TiCo$_3$Al$_2$ (010) (Cmmm), 6.1 Å slab by GGA-PBEsol -> magnetic moment 0.0 μB/atom